{"compound": "tetragonal Al1 Y2 Zn2", "space_group": "P4/mbm", "method": "WC", "D(E) averaged from about 0.2 eV below to about 0.2 eV above E_F [states/eV per atom]": 0.889}
{"compound": "orthorhombic Nb4 Pt1 (100) surface", "space_group": "Fmmm", "system": "3.4 Å slab", "method": "r2SCAN meta-GGA", "remark": "doubtful", "D(E) averaged from about 0.2 eV below to about 0.2 eV above E_F [states/eV per atom]": 1.131}
{"compound": "tetragonal Hf3 Rh2 Ta1 (110) surface", "space_group": "P4/mmm", "system": "9.2 Å slab", "method": "r2SCAN+SOC", "D(E) averaged from about 0.2 eV below to about 0.2 eV above E_F [states/eV per atom]": 0.660}
{"compound": "monoclinic Co2 Ni1 Se4 (010) surface", "space_group": "C2/m", "system": "5.3 Å slab", "method": "DFT (PBEsol)", "D(E) averaged from about 0.2 eV below to about 0.2 eV above E_F [states/eV per atom]": 0.668, "DOS spin polarization near E_F [%]": -22.47, "highest spin moment of any atom [μ_B]": 0.612}
{"compound": "tetragonal Al5 Au1 Ru4 (110) surface", "space_group": "P4/mmm", "system": "8.6 Å slab", "method": "MS-B86bl", "D(E) averaged from about 0.2 eV below to about 0.2 eV above E_F [states/eV per atom]": 0.610}
{"compound": "rhombohedral Au3 In3 Sn1 (10-11) surface", "space_group": "R-3", "system": "13.1 Å slab", "method": "DFT (PBEsol)", "remark": "doubtful", "D(E) averaged from about 0.2 eV below to about 0.2 eV above E_F [states/eV per atom]": 0.401}
{"compound": "monoclinic Ni1 Se6 Ta2", "space_group": "C2/m", "system": "atomically thin sheet, 1 ML", "method": "BEEF-vdW", "D(E) averaged from about 0.2 eV below to about 0.2 eV above E_F [states/eV per atom]": 0.192}
{"compound": "NdRh2B2C", "space_group": "I4/mmm", "system": "(100) surface, 3.8 Å film", "method": "r2SCAN meta-GGA", "D(E) averaged from about 0.2 eV below to about 0.2 eV above E_F [states/eV per atom]": 0.545, "DOS spin polarization near E_F [%]": 36.44, "highest spin moment of any atom [μ_B]": 2.854}
{"compound": "tetragonal Au1 Pd3 (100) surface", "space_group": "I4/mmm", "system": "7.9 Å slab", "method": "r2SCAN meta-GGA", "D(E) averaged from about 0.2 eV below to about 0.2 eV above E_F [states/eV per atom]": 1.550}
{"compound": "rhombohedral N1 Ti3", "space_group": "R-3c", "method": "DFT (PBEsol)", "D(E) averaged from about 0.2 eV below to about 0.2 eV above E_F [states/eV per atom]": 0.788, "G_Hill [GPa]": 85.57, "VRH Young's modulus [GPa]": 219.3, "elastic stiffness constant C11 [GPa]": 281.5, "elastic stiffness constant C12 [GPa]": 104.4, "elastic stiffness constant C13 [GPa]": 110.7}
{"compound": "tetragonal Au1 Ni1 Pt4 (101) surface", "space_group": "P4/mmm", "system": "10.7 Å slab", "method": "HSE06 hybrid DFT", "D(E) averaged from about 0.2 eV below to about 0.2 eV above E_F [states/eV per atom]": 0.431, "DOS spin polarization near E_F [%]": -3.45, "highest spin moment of any atom [μ_B]": 1.477}
{"compound": "monoclinic Au8 Cu1 Ge2 (010) surface", "space_group": "C2/m", "system": "5.3 Å slab", "method": "r2SCAN meta-GGA", "D(E) averaged from about 0.2 eV below to about 0.2 eV above E_F [states/eV per atom]": 0.267}
{"compound": "tetragonal Ca1 Cu4 Ni2", "space_group": "I4/mmm", "method": "DFT (PBEsol)", "D(E) averaged from about 0.2 eV below to about 0.2 eV above E_F [states/eV per atom]": 0.569}
{"compound": "orthorhombic Ga1 Pt2 Sc2 (100) surface", "space_group": "Immm", "system": "8.5 Å slab", "method": "HISS+SOC", "D(E) averaged from about 0.2 eV below to about 0.2 eV above E_F [states/eV per atom]": 0.437}
{"compound": "tetragonal Pd1 Sc2 Zr1", "space_group": "P4/mmm", "method": "WC", "D(E) averaged from about 0.2 eV below to about 0.2 eV above E_F [states/eV per atom]": 1.141, "⟨v_F⟩ [10⁵ m/s]": 2.945}
{"compound": "BaIr2In5", "space_group": "Immm", "method": "r2SCAN meta-GGA", "D(E) averaged from about 0.2 eV below to about 0.2 eV above E_F [states/eV per atom]": 0.478}
{"compound": "tetragonal Ag2 Pt3", "space_group": "I4/mmm", "method": "DFT-LDA", "D(E) averaged from about 0.2 eV below to about 0.2 eV above E_F [states/eV per atom]": 1.132}
{"compound": "NaSmSe2", "space_group": "R-3m", "method": "HSE06 hybrid DFT", "D(E) averaged from about 0.2 eV below to about 0.2 eV above E_F [states/eV per atom]": 0.775, "DOS spin polarization near E_F [%]": 98.39, "highest spin moment of any atom [μ_B]": 5.345}
{"compound": "tetragonal Ga1 Ni2 V1 (110) surface", "space_group": "P4/mmm", "system": "7.4 Å slab", "method": "DFT (PBEsol)", "D(E) averaged from about 0.2 eV below to about 0.2 eV above E_F [states/eV per atom]": 0.878}
{"compound": "Au3Ag2Sn2", "space_group": "C2/m", "method": "r2SCAN meta-GGA", "D(E) averaged from about 0.2 eV below to about 0.2 eV above E_F [states/eV per atom]": 0.326}
{"compound": "monoclinic Mo2 Nb1 S1 Se5", "space_group": "Cm", "system": "atomically thin sheet, layer count 2", "method": "vdW-DF2", "D(E) averaged from about 0.2 eV below to about 0.2 eV above E_F [states/eV per atom]": 0.399}
{"compound": "orthorhombic Cu1 Pd2 Pt1 (010) surface", "space_group": "Cmcm", "system": "7.7 Å slab", "method": "DFT (PBEsol)", "remark": "doubtful", "D(E) averaged from about 0.2 eV below to about 0.2 eV above E_F [states/eV per atom]": 1.439}
{"compound": "tetragonal Au4 Mn1 Y1 (110) surface", "space_group": "P4/mmm", "system": "5.0 Å slab", "method": "DFT (PBEsol)", "remark": "doubtful", "D(E) averaged from about 0.2 eV below to about 0.2 eV above E_F [states/eV per atom]": 0.581, "DOS spin polarization near E_F [%]": -32.71}
{"compound": "tetragonal Cu5 Pt4 (100) surface", "space_group": "I4/mmm", "system": "7.9 Å slab", "method": "r2SCAN meta-GGA", "remark": "doubtful", "D(E) averaged from about 0.2 eV below to about 0.2 eV above E_F [states/eV per atom]": 0.670}